Simulation summary

Formula & Symmetry & Theory & Volume [Å³ per atom] \\
\hline
TiAgAl2 & P4/mmm & DFT (PBEsol) & 15.8 \\
tetragonal Al₂GaP₂As & #119 & GFN1-xTB (tight binding) & 21.8 \\